DFT results

compound  space group  theory  colour CIELAB (L*)  colour CIELAB (a*)  colour CIELAB (b*)  colour CIELAB (C*)
Sr$_{2}$Ir$_{4}$ZnSn$_{3}$  P$\bar{4}$m2, tetragonal  r2SCAN meta-GGA  79  0.00  3  3
Ca$_{2}$Pd$_{4}$Ga$_{3}$Sn  P$\bar{4}$m2, tetragonal  r2SCAN meta-GGA  88  -1  12  12